Simulation summary

Within r²SCAN+rVV10, NaTeF5 (Pnma) is found to have a ΔHf of -2.55 eV per atom.

Sn3MnCd4Ag8Se12S4 (Cm) was studied in r²SCANh, where its mean atomic volume equals 26.6 Å³ per atom.

Within r2SCAN, KRh4Ge6 (I-42m) is found to have a mean atomic volume of 17.8 Å³ per atom.

RhCu8Ag16P7Se32 (0 1 0) (P1) was studied in r2SCAN, where its surface formation energy equals 0.25 J/m2.

Within r2SCAN, Zn3Fe13 (Pm-3m) is found to have a volumetric mass density of 7.98 g/cm^3, an energy relative to competing phases of 30 meV atom⁻¹, an E_coh per atom of 4.04 eV per atom and a total density of states (TDOS) at EF of 0.42 per eV per atom.

antiperovskite InTi3N (3 1 0) was studied in r²SCAN+rVV10, where its surface formation energy equals 2.20 J/m2.

copper iron selenide (1 0 0) (P-42m) was studied in r2SCAN, where its Ead of H using r²SCAN equals -0.11 eV.

Within HSE06, PaTlO3 (Pm-3m) is found to have a theoretical minimum vertical gap between the valence and conduction bands of 4.19 eV, a volumetric mass density of 9.65 g/cm^3 and an energy relative to competing phases of -34 meV atom⁻¹.

Within G0W0@r²SCAN, before the exciton, Hf3Ca2O8 (C2/m) is found to have a one-shot GW bandgap before subtracting the exciton binding energy of 6.64 eV.

La4PdSi3 (Pmm2) was studied in r2SCAN, where its volumetric mass density equals 5.92 g/cm^3, its energy relative to competing phases equals 53 meV atom⁻¹, its E_coh per atom equals 5.01 eV per atom and its total density of states (TDOS) at EF equals 0.62 per eV per atom.

Sc2Fe3Nd3O12 (Ia-3d) was studied in r²SCAN+U (on a learned potential's structures, which DFT didn't relax again where its forces were small, with any size correction from that potential's own relaxations), where its interstitial H migration barrier along the lowest-energy path equals 0.588 eV.

Within r²SCAN+rVV10, ZnSrGe2 (P21/m) is found to have a Wulff-averaged surface energy of 0.77 J/m2, a largest {hkl} Wulff area fraction of 20 %, a flatness of the minimum-surface-energy crystal shape of 1.174, a particle elongation (Gibbs–Wulff construction) of 1.04, a Wulff crystal sphericity of 0.93 and an energy of formation of a 5 nm nanocrystal of -0.338 eV per atom.

Ti3ZnO (Cmcm) was studied in r2SCAN, where its surface energy γ of the lowest-energy face in its most stable termination equals 1.83 J/m2 and its Φ (lowest-energy face, lowest-energy termination) equals 3.86 eV.

Within r²SCAN+rVV10, langasite-type Ba3Zn3TeO14P2 is found to have a theoretical VBM–CBM gap of 3.73 eV.

Sn7Fe8La8Ca8AsO48 (P1) was studied in r²SCAN+U, where its bulk modulus B equals 166 GPa.

Within r2SCAN, Zr3CdO (Cmcm) is found to have a volumetric mass density of 7.33 g/cm^3, an energy relative to competing phases of 29 meV atom⁻¹, an E_coh per atom of 5.42 eV per atom and a total density of states (TDOS) at EF of 0.55 per eV per atom.

Within the study of a defect (r²SCAN, against HSE06's band edges), interstitial Fe in Zn2TaN3 (Cmc21) is found to have a defect formation energy (DFE) with EF at the center of the band gap, under defect-favoring growth conditions of 2.95 eV and an interstitial E_f at EF = Eg/2 (elemental chemical potential) of 2.82 eV.

Within r2SCAN, Hf5O2N5 (1 0 1) (C2/m) is found to have a r2SCAN energy change on adsorption of N2 without dissociation of -0.39 eV.

Within r2SCAN, the (111) surface of Mg3InN (Pm-3m) is found to have a work function of 4.13 eV.

Within r²SCAN+U, ScFeLi2O4 (Imma) is found to have a rigidity modulus of 77 GPa and an elastic modulus of 192 GPa.

NiBa3O4 (0001) (R-3c) was studied in r²SCAN+rVV10, where its IP equals 2.94 eV.

Within the study of a defect in DD-RSH-CAM (with r²SCAN's lattice and size correction), Cu on Ga's site in β-Ga2O3 (C2/m) is found to have a defect acceptor ionization energy EA − EV from DD-RSH-CAM of 2.58 eV and a depth of the deepest CTL from the closest band edge (DD-RSH-CAM functional) of 2.58 eV.

Within r2SCAN, AgPd9Ta2 (0 0 1) (P4/mmm) is found to have a surface formation energy of 1.47 J/m2.

Within HSE06, as a correction to r²SCAN+rVV10, Al2SrTe4 (1 0 0) (I422) is found to have an ionization energy (HSE06) of 5.88 eV and an electron affinity χ of the lowest-energy surface calculated with HSE06 of 3.82 eV.

Within r2SCAN, lanthanum oxytelluride (I4/mmm) is found to have a volumetric mass density of 6.47 g/cm^3, an energy relative to competing phases of -220 meV atom⁻¹ and an E_coh per atom of 6.46 eV per atom.

Within r²SCAN+rVV10, PtTe (1 2 1) (P42/m) is found to have an IP of 5.21 eV.

HgRb2F4 (I4/mmm) was studied in r²SCAN0, where its total magnetic moment per atom equals 0.00 μB per atom.

ScBiS3 (R3c) was studied in r2SCAN, where its ΔHf equals -1.27 eV per atom.

ZrSc4N4 (I4/m) was studied in PBEsol, where its bulk modulus B equals 179 GPa.

Within r2SCAN, Sn4Zr3Er2 (1 1 -3) (P21/c) is found to have a work function of 3.77 eV.

Within r²SCAN+rVV10, SnZnNa2O4 (1 1 0) (Pc) (remark: may be polar) is found to have a surface formation energy of 0.85 J/m2.

Within r²SCAN+rVV10, Rb2Pb2Te3 (C2/c) is found to have a particle elongation (Gibbs–Wulff construction) of 1.04, a flatness of the minimum-surface-energy crystal shape of 1.04, a largest {hkl} Wulff area fraction of 20 %, a Wulff-averaged surface energy of 0.28 J/m2, an energy of formation of a 5 nm nanocrystal of -0.714 eV per atom and a Wulff crystal sphericity of 0.947.